Simulation summary

MgHgS2 (P-4m2) by HSE -> net moment 0.00 μB/atom